Simulation summary

DFT-r2SCAN gives the monoclinic Sr₂SiTe₂Se₂ (011) surface (space group P2₁/m) a surface energy per unit area of 0.26 J/m².
DFT-HSE06 predicts that ErCu2ScTe4 (space group P2/m) (remark: 4f levels left out) has a calculated band gap of 0.70 eV.
the study of doping limits (r²SCAN+rVV10, against HSE06's band edges) predicts that orthorhombic PdPS (space group Pbcn) has an n-type pinning energy below the CBM of -0.54 eV and a p-type dopability limit above the valence band edge of -0.16 eV.
DFT-r2SCAN predicts that monoclinic K₂Cu(C₂H₃O₂N₃)₂·4H₂O (space group P2₁/c) has a formation enthalpy of -0.82 eV/atom.
DFT-HSE06 predicts that orthorhombic thallium copper zirconium telluride (Tl₂Cu₂ZrTe₄) (space group C222) has a calculated band gap of 1.12 eV.
r²SCAN+rVV10 predicts that the perovskite-type LuRh₃B (221) surface has a workfunction of 4.38 eV.
HSE06+D3 gives orthorhombic strontium zirconium selenide (SrZrSe₃) (space group Pnma) a calculated direct band gap of 0.61 eV, a calculated E_gap with SO coupling of 0.55 eV, a crystallographic density Dx of 5.65 g/cm³ and a ΔE vs. competing phases of -14 meV per atom.
DFT-r2SCAN predicts that the (011) surface of Ti3H2 (space group Immm) has a surface energy per unit area of 1.87 J/m².
RPBE gives the (011) surface of Ba3In4Bi4 (space group Immm) an adsorption energy of intact CO₂ (RPBE) of -0.15 eV.
r²SCAN+rVV10 predicts that the orthorhombic LaTiO₃ (101) surface (space group Pnma) has a surface energy per unit area of 1.57 J/m².
HSE06+D3 predicts that orthorhombic PtAsSe (space group Pbcn) has a formation enthalpy of -0.42 eV/atom.
DD-RSH-CAM gives orthorhombic magnesium cadmium selenide (MgCdSe₂) (space group Pmn2₁) a calculated electronic band gap from the dielectric-dependent range-separated hybrid DD-RSH-CAM of 3.09 eV.
DFT-HSE06 gives K2Pb2Ge2O7 (space group P-3) a calculated band gap of 4.13 eV.
r²SCAN+rVV10 gives hexagonal Mg₃(BO₃)F₃ (space group P6₃/m) a modulus of rigidity of 68 GPa and a Young's modulus (Y) of 171 GPa.
DFT-r2SCAN predicts that tetragonal scandium nickel carbide (ScNiC₂) (space group P4/nmm) has a bulk elastic modulus of 197 GPa.
DFT-HSE06 gives cubic barium niobium oxide (Ba₃Nb₄O₁₂) (space group Im3̄m) a formation enthalpy of -2.92 eV/atom.
DFT-r2SCAN predicts that Cu3Co9O16 (space group C222) (species: H2) has a −ΔE_rxn for H₂ uptake of 2.18 eV per molecule and a gravimetric H₂ uptake in the first step of 0.31 %.
DFT-r2SCAN gives the monoclinic Na₂SnTeO₆ (001) surface (space group P2₁/c) a surface energy per unit area of 1.27 J/m².
DFT-r2SCAN predicts that FePt2 (space group I41/amd) has an atomic volume of 14.4 Å3/atom.
r²SCAN+U gives Cu16Cd7PdO32 (space group I-4) a magnetization M of 0.04 μB per atom.
r²SCAN+rVV10 predicts that HfTiCN (space group R3m) has a magnetization M of 0.00 μB per atom.
r²SCAN+rVV10 predicts that the hexagonal intermetallic BaAl₅ (213̄0) surface (space group P6/mmm) has a workfunction of 3.40 eV.
G₀W₀@r²SCAN predicts that Er2ZnS4 (space group Pnma) (remark: 4f levels left out) has a lowest direct r2SCAN+G0W0 bandgap of 4.05 eV and an energy difference between the lowest direct and fundamental quasiparticle gaps (G₀W₀, r²SCAN starting point) of 0.00 eV.
optB86b-vdW gives monoclinic ZnBeSi₂N₄ (space group Pc) an atomic volume of 9.4 Å3/atom.
DFT-r2SCAN gives the (112) facet of tetragonal calcium platinum gallium germanide (Ca₂Pt₄GaGe₃) (space group P4̄m2) a workfunction of 4.10 eV.
r²SCAN+rVV10 gives orthorhombic K₂SiAs₂ (space group Ibam) a magnetization M of 0.00 μB per atom.
DFT-r2SCAN predicts that orthorhombic niobium manganese silicide (Nb₃₆MnSi₂₃) (space group Pmm2) has a formation enthalpy of -0.68 eV/atom.
r²SCAN+rVV10 gives the (100) facet of cubic silver tantalum fluoride (AgTaF₆) (space group Fm3̄m) a depth of the conduction band minimum below the vacuum level in semilocal DFT of 3.29 eV and a semilocal IP of 7.13 eV.
r²SCAN+U predicts that mullite-type YMn₂O₅ has an atomic volume of 11.0 Å3/atom.
r²SCAN+rVV10 predicts that tetragonal samarium zinc antimonide (Sm₂ZnSb₄) (space group P4̄m2) has a modulus of rigidity of 34 GPa and a Young's modulus (Y) of 88 GPa.
DFT-r2SCAN gives monoclinic Gd₂Si₂O₇ (space group P2₁/c) a formation enthalpy of -3.43 eV/atom.
DFT-r2SCAN predicts that Ba2H3I (space group P-3m1) has a bulk elastic modulus of 29 GPa.